Compound  Case  Theory  Remark  Thermochemical threshold at 0 K [eV]
gas-phase process WOCl4·py + e⁻ → [WCl4·py]⁺ + O⁻ + e⁻  py: pyridine  ωB97M-V//ωB97X-D3(BJ)  not checked against measurements  11.51
the gas-phase dissociative ionization e⁻ + MoCl5(py) → MoCl4(py)⁺ + Cl + 2 e⁻  py: pyridine  ωB97M-V//ωB97X-D3(BJ)  not checked against measurements  9.85
the gas-phase dissociative electron attachment e⁻ + WO2(NEt2)2 → WO(NEt2)2 + O⁻  -  ωB97M-V//ωB97X-D3(BJ)  not checked against measurements  5.60
gas-phase ion-pair formation e⁻ + AsCl2(OiPr) → AsCl(OiPr)⁺ + Cl⁻ + e⁻  -  B2GP-PLYP-D3(BJ)//ωB97X-D3(BJ)  not checked against measurements  7.28
the gas-phase ion-pair formation e⁻ + CrO2(NEtMe)2 → CrO(NEtMe)2⁺ + O⁻ + e⁻  -  B2GP-PLYP-D3(BJ)//ωB97X-D3(BJ)  not checked against measurements; the double hybrid and the other functionals disagree  12.98
gas-phase ion-pair formation e⁻ + ZrCl(NMe2)2 → ZrCl(NMe2)⁻ + NMe2⁺ (rearranged) + e⁻  -  B2GP-PLYP-D3(BJ)//ωB97X-D3(BJ)  not checked against measurements  9.03
gas-phase dissociative electron attachment e⁻ + Mn(EtCp)(OH) → Mn(EtCp) + OH⁻  -  ωB97M-V//ωB97X-D3(BJ)  not checked against measurements  2.58
gas-phase dissociative electron attachment e⁻ + La(NH2)(NMe2)2 → La(NH2)(NMe2) + NMe2⁻  -  PBE0-D3(BJ)//ωB97X-D3(BJ)  not checked against measurements  2.93
the gas-phase dissociative electron attachment e⁻ + P(NH2)(NHtBu)2 → P(NHtBu)2 + NH2⁻  -  PBE0-D3(BJ)//ωB97X-D3(BJ)  not checked against measurements  2.76
gas-phase dissociative ionization e⁻ + MnCp(CO)(SMe2) → MnCp(SMe2) + CO⁺ + 2 e⁻  -  r²SCAN-D4//ωB97X-D3(BJ)  not checked against measurements  15.97
the gas-phase dissociative ionization e⁻ + WOCl4(py) → WCl4(py)⁺ + O + 2 e⁻  py: pyridine  ωB97M-V//ωB97X-D3(BJ)  not checked against measurements  12.98
gas-phase negative ion formation via e⁻ + MoF2Cl4 → MoFCl4 + F⁻  -  CCSD(T)//ωB97X-D3(BJ)  not checked against measurements; some of this molecule's thresholds have a large triples correction  -0.44
gas-phase dissociative ionization e⁻ + Zr(NMe2)2(OH) → Zr(NMe2)(OH) + NMe2⁺ (rearranged) + 2 e⁻  -  ωB97M-V//ωB97X-D3(BJ)  not checked against measurements; a ground state's spin is unsure; spin-contaminated  9.67
GeCl3⁻ formation through loss of neutral NCO in DEA to gaseous GeCl3(NCO)  -  CCSD(T)//ωB97X-D3(BJ)  not checked against measurements  0.17
gas-phase dissociative ionization e⁻ + Me2S → SMe⁺ (rearranged) + CH3 + 2 e⁻  parent molecule: dimethyl sulfide  B2GP-PLYP-D3(BJ)//ωB97X-D3(BJ)  not checked against measurements  10.89
gas-phase dissociative electron attachment e⁻ + ScCl2(OtBu) → ScCl(OtBu)⁻ + Cl  -  CCSD(T)//ωB97X-D3(BJ)  not checked against measurements; spin-contaminated  4.19
the gas-phase dissociative electron attachment e⁻ + Si(nPr)(OMe)3 → Si(nPr)(OMe)2⁻ + OCH3  -  CCSD(T)//ωB97X-D3(BJ)  not checked against measurements  4.09
pyridine-loss channel leading to W(CO)5⁻ in gas-phase DEA to W(CO)5·py  py: pyridine  ωB97M-V//ωB97X-D3(BJ)  not checked against measurements  -0.47
the gas-phase dissociative ionization e⁻ + WO2(NEt2)2 → WO2(NEt2) + NEt2⁺ (rearranged) + 2 e⁻  -  r²SCAN-D4//ωB97X-D3(BJ)  not checked against measurements  8.98
gas-phase CF3⁺ formation via e⁻ + Nb(CF3)Cl4 → NbCl4 + CF3⁺ + 2e⁻  -  PBE0-D3(BJ)//ωB97X-D3(BJ)  not checked against measurements  10.42
gas-phase ion-pair formation e⁻ + S(NMe2)2 → S(NMe2)⁻ + NMe2⁺ (rearranged) + e⁻  -  r²SCAN-D4//ωB97X-D3(BJ)  not checked against measurements  6.72
the gas-phase dissociative ionization e⁻ + AsCl2(OiPr) → AsCl2⁺ + OiPr + 2 e⁻  -  B2GP-PLYP-D3(BJ)//ωB97X-D3(BJ)  not checked against measurements  11.93
gas-phase ion-pair formation e⁻ + Cu(thd)2 → Cu(thd)⁺ + thd⁻ + e⁻  thd: 2,2,6,6-tetramethyl-3,5-heptanedionato  B2GP-PLYP-D3(BJ)//ωB97X-D3(BJ)  not checked against measurements  8.13
[M − acac]⁺ EI channel of gas-phase Pt(NH2)(acac), e⁻ + Pt(NH2)(acac) → Pt(NH2)⁺ + acac + 2 e⁻  acac: acetylacetonato  r²SCAN-D4//ωB97X-D3(BJ)  not checked against measurements  12.28